DFT results

Compound, Space group, Theory, Calculated band gap Eg [eV]
RbCuS, No. 62, DFT-HSE06, 2.95